Simulation summary

CdMg2Se5Zn2 in R3m, #160
functional: r²SCAN+D3(BJ)-ATM
hole conductivity effective mass (directional harmonic mean): 0.465 mₑ

AuI2Rb3 in I4/mmm, #139
functional: r²SCAN+D4
remark: doubtful
hole conductivity effective mass (directional harmonic mean): 1.996 mₑ

Mg4Ac4Ge4IBr3 in Pm
functional: rev-vdW-DF2
hole conductivity effective mass (directional harmonic mean): 0.542 mₑ
MgAcGeBr–MgAcGeI mixing energy (R-3m endmembers as reference): 1.904 meV atom⁻¹

Ag2BeS4Sn in I-42m, #121
functional: r²SCAN+SOC
hole conductivity effective mass (directional harmonic mean): 0.467 mₑ

AsO6SbSr in P312, #149
functional: GGA-PBEsol
remark: doubtful
hole conductivity effective mass (directional harmonic mean): 4.158 mₑ

Sn5SrTe6 in C2/m, #12
functional: r²SCAN
hole conductivity effective mass (directional harmonic mean): 0.103 mₑ

BCuSe2 in Pna21, #33
functional: GGA-PBEsol
hole conductivity effective mass (directional harmonic mean): 0.363 mₑ
polycrystalline shear modulus in the Voigt-Reuss-Hill approximation: 53.96 GPa
isotropic Young's modulus in the Voigt–Reuss–Hill (VRH) scheme: 137.3 GPa
Voigt-Reuss-Hill Poisson ratio ν_VRH: 0.272
polycrystalline longitudinal sound velocity: 5.452 km/s

K2NiTe2 in C2/m, #12
functional: HSE
hole conductivity effective mass (directional harmonic mean): 0.469 mₑ